ωB97M-V//ωB97X-D3(BJ) run on the gas-phase ion-pair formation e⁻ + MoF2Cl → MoFCl⁺ + F⁻ + e⁻ (remark: not checked against measurements) finished: reaction threshold energy from thermochemistry at 0 K = 10.75 eV
DFT (r2SCAN) run on Mo (bcc) sigma-5 (310)[001] symmetric tilt boundary containing Hf, A = 0.78 nm² per solute (remark: only its sign was checked against measurements) finished: change in Griffith work of interfacial separation per solute atom (Rice-Wang, negative if embrittling), solute at the energetically preferred site on either fracture surface = -0.56 eV, ΔW_sep per unit area with the solute on its preferred fracture surface, at the most stable site = -0.11 J/m²
ωB97M-V//ωB97X-D3(BJ) run on dissociative attachment of a free electron to GeClBr (gas phase, products GeCl⁻ and Br) (remark: not checked against measurements) finished: reaction threshold energy from thermochemistry at 0 K = 2.16 eV
ωB97M-V//ωB97X-D3(BJ) run on gas-phase elimination of the NH₂⁻ anion from Co(NH₂)₂⁻ to leave Co(NH₂) (remark: not checked against measurements; spin-contaminated) finished: fragmentation energy at 0 K = 3.76 eV
LAK on r²SCAN geometries run on InP (F-43m) with Mg on 3.7% of the In sites (7.3×10²⁰ cm⁻³), periodic array of neutral dopants, at the undoped r2SCAN+rVV10 lattice, no spin-orbit coupling (remark: the same calculation in HSE06 missed its lab check) finished: calculated dopant-induced band-gap change ΔEg between host-derived band edges = 0.039 eV
r²SCAN with spin–orbit coupling run on rock-salt LuS (remark: not checked against measurements; the phonons aren't converged) finished: ρ₀λ product (constant mean free path approximation) = 9.50 ×10⁻¹⁶ Ω m²
PBE0-D3(BJ)//ωB97X-D3(BJ) run on gas-phase dissociative electron attachment e⁻ + Hf(tBu)(OMe)3 → Hf(tBu)(OMe)2 + OCH3⁻ (remark: not checked against measurements) finished: reaction threshold energy from thermochemistry at 0 K = 3.76 eV
scalar-relativistic r²SCAN run on free pair of neutral scandium and strontium atoms, lowest-lying state found, classical elastic scattering, repulsive part of the interaction, Sr initially at rest, vs. Sc lab kinetic energy (remark: not checked against measurements) finished: Sn(E = 151 eV) = 290 eV Å², Sn(E = 454 eV) = 516 eV Å², Sn(E = 1513 eV) = 866 eV Å², Sn(E = 4539 eV) = 1250 eV Å²
DFT (r2SCAN) run on amorphous In-Ga oxide (In:Ga = 3:1), In atom (bonded to 6 O; 3.01 Å from the defect) at an O vacancy holding one H (charge -1; as H on metal; the missing O was bonded to 4 In; nearest metals Ga at 1.6 Å, In at 2.2 Å, In at 2.3 Å, In at 2.6 Å and In at 3.7 Å) (remark: not checked against measurements; a learned potential made the glass; it may ionize in a larger cell; metals trap two of the electrons, and in HSE06 such forms are almost never as stable as charge +1; without the cell's charged background, about 0.2 eV higher per unit of positive charge; with the core hole its sign may differ) finished: In 1s XPS binding energy shift (initial-state approximation) referenced to the mean of all In sites in the defect-free film = -0.16 eV, initial-state contribution to the In 1s binding energy shift, referenced to the same atom with no defect present = -0.28 eV
optB88-vdW//r²SCAN+rVV10 run on amorphous Si₃N₄ with 4.3×10¹⁴ cm⁻² NH₂ and 4.3×10¹⁴ cm⁻² NH, reaction N-H* + Ru(cymene)(chd) → N-Ru(cymene)(chd·H)* (Ru(cymene)(chd) = (1,3-cyclohexadiene)(p-cymene)ruthenium), A = 1.16 nm² per cell (remark: r2SCAN+rVV10 missed its lab check on barriers; a lower path may exist; crowded by its periodic images; its edge-sharing tetrahedra may be unusually reactive; one patch of a glass that a learned potential made; the slab has a lower form) finished: transition-state energy relative to the adsorbed state = 1.49 eV, apparent barrier (transition state vs. separated reactants) = 0.29 eV
HSE06-D3(BJ)//r²SCAN+rVV10 run on Si(100) (2×1) reconstructed surface with every dimer atom capped by one H, reaction Si-H* + MoOCl4 → Si-Cl* + MoHOCl3, A = 1.18 nm² per cell (remark: r2SCAN+rVV10 missed its lab check on barriers) finished: apparent barrier (transition state vs. separated reactants) = -0.12 eV
r²SCAN+rVV10 run on adsorbate-free c(4×4)β GaAs(001), reaction Ga(CH3)3(g) → Ga(CH3)2* + CH3* (dissociative adsorption) at the two atoms of one dimer (bare As and bare As), central dimer of the block, 1.28 nm² surface cell (remark: not checked against measurements) finished: pre-reaction adsorption energy, negative when bound = -0.58 eV, reaction energy relative to the separated reactants = -1.14 eV
scalar-relativistic Hartree-Fock run on free pair of neutral titanium and krypton atoms, energies in the center-of-mass system, collision at zero impact parameter, lowest state found (remark: not checked against measurements) finished: turning-point distance for a collision energy of 1 eV = 2.639 Å, turning-point distance for a collision energy of 3 eV = 2.155 Å, turning-point distance for a collision energy of 10 eV = 1.759 Å, turning-point distance for a collision energy of 30 eV = 1.425 Å, turning-point distance for a collision energy of 100 eV = 1.077 Å, turning-point distance for a collision energy of 300 eV = 0.813 Å
PBE0-D3(BJ) run on gaseous [AlI3]2 finished: dipole moment = 0.67 D, HOMO level = -7.72 eV, calculated E_LUMO − E_HOMO = 5.38 eV, ZPE = 17.2 kJ/mol, standard molar entropy at 298 K = 552 J/(mol K), harmonic ν̃ of the most intense IR band = 321 cm^-1
PBEsol on r²SCAN+rVV10 geometries run on perovskite SrTiO3 with 1 Mg for Ti and 1 W for Ti in 4 formula units, lowest arrangement found, stress-free, space group P-1, pseudocubic axes a ≤ b ≤ c (remark: not checked against measurements; its symmetry isn't settled) finished: mean Born dynamical charge of magnesium in the a direction = 2.76 e, mean Born effective charge Z*bb of Mg = 2.76 e, mean Z*cc(Mg) = 2.78 e, mean Born dynamical charge of tungsten in the a direction = 6.64 e, mean Born effective charge Z*bb of W = 6.64 e, mean Z*cc(W) = 9.15 e
r²SCAN ΔSCF run on sinoite (Si₂N₂O), interstitial H (Hᵢ), charge -1, atom: Si with 1 H at 1.52 Å, 1 O at 1.66 Å and 3 N at 1.77 to 1.98 Å, 1.5 Å from the defect (remark: such values missed their lab check; the frozen core may make Si's shifts 10 to 20% too large) finished: Si 2p core-level shift relative to the perfect crystal = -1.60 eV, initial-state Si 2p binding-energy shift with respect to the pristine crystal = -1.38 eV, screening contribution to the Si 2p binding-energy shift with respect to the pristine crystal = -0.22 eV
PBE0-D3(BJ)/SMD//B3LYP-D4 run on the aqueous reaction HF + SiH2(OH)(SnH3) → SiH2F(OH) + SnH4, undissociated molecules at 1 mol/L in pure water, no explicit solvent (remark: checked against only a few measurements; the continuum hydrates HF too weakly) finished: ΔG of reaction (25 °C) = -111.8 kJ/mol
r²SCAN+rVV10 run on fully strained (unrelaxed in-plane) epitaxial Re layer on Ti(0001) (remark: this method missed its lab check on wetting; the slab's magnetism may be an artefact) finished: energy change per atom on transferring metal from its unstrained bulk to monolayer 1 (negative when it wets) = 0.39 eV, film growth energy per atom for monolayer 2, referenced to the relaxed bulk metal = 0.32 eV, film growth energy per atom for monolayer 3, referenced to the relaxed bulk metal = 0.30 eV, formation energy of the first monolayer per unit area, from the bulk metal and the bare substrate = 0.83 J/m², adsorption energy per atom of the first monolayer, free-atom reference (positive = exothermic) = 7.57 eV, E_buried − E_overlayer per film atom, for the first monolayer under the top substrate layer = -0.71 eV
harmonic transition-state theory on r²SCAN+rVV10//rev-vdW-DF2 run on reaction RuCp2* → Ru(cyclo[CCHCHCHCH])(Cp)* + H* on Ru/Si-terminated CsCl-type RuSi(110) (remark: the same calculation in rev-vdW-DF2 missed its lab check on barriers; the barrier may be too low, as DFT didn't follow the whole path) finished: log10 of the forward rate coefficient in s⁻¹ at 200 °C = 9.4, log10 of the forward rate coefficient in s⁻¹ at 300 °C = 9.9, log10 of the forward rate coefficient in s⁻¹ at 400 °C = 10.2, log10 of the reverse rate constant in s⁻¹ at 300 °C, per site at unit coverages = 0.6, common logarithm of the reaction probability per molecule striking the surface from the gas at 300 °C = -0.4
r²SCAN-D4//ωB97X-D3(BJ) run on the gas-phase dissociation Rh(CO) → Rh + CO (remark: not checked against measurements; a ground state's spin is unsure; an atom's spin-orbit lowering may be too small) finished: bond dissociation energy at 0 K = 2.41 eV
r²SCAN + transition-state theory with r²SCAN vibrations run on ZrSi (Cmcm), complex of one Si atom on an Zr site and one Zr vacancy (remark: this method missed its lab check on diffusion in compounds; a lower path may exist) finished: log10(D_defect,b / cm² s⁻¹) at 300 °C = -30.2
ωB97M-V//ωB97X-D3(BJ) run on gaseous NbEtCl3, name: trichloro(ethyl)niobium (remark: not checked against measurements) finished: adiabatic electron affinity Eea = 2.12 eV
ωB97M-V//ωB97X-D3(BJ) run on gaseous SiFCl, name: chlorofluorosilylene (remark: not checked against measurements) finished: VEA = 0.42 eV, vertical detachment energy of the anion = 0.87 eV
ωB97M-V//ωB97X-D3(BJ) run on dissociation of Ga(PH₃)⁻ into Ga⁻ and PH₃ in the gas phase (remark: not checked against measurements; an atom's spin-orbit lowering may be too small) finished: fragmentation energy at 0 K = 0.19 eV